DFT results

Compound	Space group	Case	Functional	Volume [Å³ per atom]
Al5PAs3Sb	C2	C2 order with 50% unlike pairs	GFN1-xTB (tight binding)	22.2
Hg2Sn4S3Te3	Pm	at 3 GPa	r2SCAN	28.0